Simulation summary

Within rVV10, a sheet of Ag2TcI6 (space group R-3) (1 layer) is found to have a density of states within about 0.2 eV of the Fermi level of 1.406 states/eV per atom.
Within DFT-LDA, Cr8V(100) (space group #139) (slab thickness = 17.0 Å) (remark: doubtful: a missing or small moment may come from starting with too little spin, or none) is found to have a density of states within about 0.2 eV of the Fermi level of 0.871 states/eV per atom.
Within GGA-PBEsol, a (110) surface slab of CuAuPd4 (thickness ~12 Å, Li replacing the outermost Au atoms) is found to have a density of states within about 0.2 eV of the Fermi level of 1.319 states/eV per atom.
Within optB86b-vdW, Al6MnSi2(10-10) (space group #189) (slab thickness = 11.8 Å) (remark: doubtful) is found to have a density of states within about 0.2 eV of the Fermi level of 0.467 states/eV per atom.
Within GGA-PBEsol, the (001) surface of LaYBi (space group I4/mmm) (8.9 Å film) is found to have a density of states within about 0.2 eV of the Fermi level of 0.992 states/eV per atom.
Within DFT-LDA, Rh (rhodium metal) is found to have a density of states within about 0.2 eV of the Fermi level of 1.310 states/eV per atom and a mean Fermi velocity of 6.082 10⁵ m/s.
The (001) surface of Au2Cu (space group I4/mmm) (5.5 Å film) was studied in r²SCAN+SOC, where its density of states within about 0.2 eV of the Fermi level equals 0.288 states/eV per atom.
Within HSEsol, Mo5Nb4Ti (space group #123) is found to have a density of states within about 0.2 eV of the Fermi level of 0.738 states/eV per atom.
Within DFT-LDA, Pt2MnTa(100) (space group #139) (slab thickness = 7.7 Å) is found to have a density of states within about 0.2 eV of the Fermi level of 0.935 states/eV per atom, a spin polarisation near the Fermi level of -15.60 % and a largest spin moment on one atom of 3.854 μB.
Zn2Rh2Sr (space group #139) was studied in GGA-PBEsol, where its density of states within about 0.2 eV of the Fermi level equals 0.419 states/eV per atom, its shear modulus (Hill average) equals 31.88 GPa, its Young's modulus (Hill average) equals 86.49 GPa, its elastic constant C11 equals 153.7 GPa, its elastic constant C12 equals 45.37 GPa and its elastic constant C13 equals 94.00 GPa.
Within HSE06 hybrid DFT, La2Ir2Pt2P3 (space group I-4m2) is found to have a density of states within about 0.2 eV of the Fermi level of 0.253 states/eV per atom.
Within GGA-PBEsol, the (110) surface of CaLaNiCu (space group Amm2) (5.7 Å film) is found to have a density of states within about 0.2 eV of the Fermi level of 0.810 states/eV per atom.
Within DFT-LDA, the (111) surface of Sc2Ir6B (space group Fm-3m) (4.6 Å film) is found to have a density of states within about 0.2 eV of the Fermi level of 0.703 states/eV per atom.
Ni4S(001) (space group #114) (slab thickness = 5.0 Å) was studied in MS1, where its density of states within about 0.2 eV of the Fermi level equals 1.046 states/eV per atom.
Within HISS+SOC, AlCuIrTi(110) (space group #216) (slab thickness = 4.3 Å) is found to have a density of states within about 0.2 eV of the Fermi level of 0.669 states/eV per atom.
PtNbSi(110) (space group #62) (slab thickness = 6.6 Å) was studied in EV93, where its density of states within about 0.2 eV of the Fermi level equals 0.574 states/eV per atom.
Within vdW-DF2, the (001) surface of TiNbGe (space group I4/mmm) (14.2 Å film) is found to have a density of states within about 0.2 eV of the Fermi level of 0.845 states/eV per atom.
Ni2BaGe(10-10) (space group #194) (slab thickness = 7.1 Å) was studied in GGA-PBEsol (remark: doubtful), where its density of states within about 0.2 eV of the Fermi level equals 0.738 states/eV per atom.
PtCaSiGe2 (space group #107) was studied in GGA-PBEsol, where its density of states within about 0.2 eV of the Fermi level equals 0.320 states/eV per atom, its shear modulus (Hill average) equals 32.99 GPa, its Young's modulus (Hill average) equals 89.08 GPa, its elastic constant C11 equals 132.8 GPa, its elastic constant C12 equals 72.41 GPa and its elastic constant C13 equals 84.40 GPa.
A (10-10) slab of RhB (rhodium monoboride) (space group #194) (slab thickness = 8.7 Å) was studied in GGA-PBEsol, where its density of states within about 0.2 eV of the Fermi level equals 0.239 states/eV per atom.
A (0001) film of Mg2Sc3Pd4 (about 9 Å thick (on the ordered crystal's own axes)) was studied in SOGGA, where its density of states within about 0.2 eV of the Fermi level equals 0.698 states/eV per atom.
Al3IrLa (space group #107) was studied in r²SCAN+D3(BJ), where its density of states within about 0.2 eV of the Fermi level equals 0.556 states/eV per atom.
In3Pd2Sr2(001) (space group #12) (slab thickness = 7.0 Å) was studied in rMS-RPBEl (remark: doubtful), where its density of states within about 0.2 eV of the Fermi level equals 0.765 states/eV per atom.
Within r²SCAN+SOC, NbHfN2(110) (space group #57) (slab thickness = 8.0 Å) is found to have a density of states within about 0.2 eV of the Fermi level of 0.453 states/eV per atom.
Within r²SCAN+rVV10, GaCu2NiSc4 (space group #166) is found to have a density of states within about 0.2 eV of the Fermi level of 0.660 states/eV per atom.
Within HSE06 hybrid DFT, PtBa2(11-20) (space group #166) (slab thickness = 11.3 Å) is found to have a density of states within about 0.2 eV of the Fermi level of 0.531 states/eV per atom.
Within BEEF-vdW, a two-dimensional structure of Mo2NbTa2S10 (space group #8) (2 ML) is found to have a density of states within about 0.2 eV of the Fermi level of 0.428 states/eV per atom.
ordered Mg0.2Zn0.8Zr(101) (space group #123) (slab thickness = 6.5 Å) was studied in r2SCAN meta-GGA, where its density of states within about 0.2 eV of the Fermi level equals 0.895 states/eV per atom.
Sn2Ag4Ba3(001) (space group #12) (slab thickness = 9.3 Å) was studied in DFT-LDA, where its density of states within about 0.2 eV of the Fermi level equals 0.753 states/eV per atom.
A (100) surface slab of HfSc5N4 (film thickness ~13 Å, plane indexed on the ordered lattice, Bi replacing the outermost Sc atoms) was studied in OFR2, where its density of states within about 0.2 eV of the Fermi level equals 0.217 states/eV per atom.
Within vdW-DF3-opt1, the (100) surface of YCo2Ge2 (space group I4/mmm) (7.8 Å film) is found to have a density of states within about 0.2 eV of the Fermi level of 0.879 states/eV per atom.
Within r2SCAN meta-GGA, Al4Ta2Zr (space group #139) is found to have a density of states within about 0.2 eV of the Fermi level of 0.293 states/eV per atom.